P-6m2 NbN(10-10) on I-42d CuBSe2(110) / r²SCAN+rVV10 with HSE06 band edges (remark: this method failed a lab check: a barrier's change between two metals on one substrate) / φ$_{Bn}$ 1.81 eV / φ$_{Bp}$ 0.53 eV
Rh (110) contact to cubic LaAlO$_3$ (110) / r²SCAN+rVV10 with HSE06 band edges (remark: this method failed a lab check: a barrier's change between two metals on one substrate) / φ$_{Bn}$ 2.02 eV / φ$_{Bp}$ 2.85 eV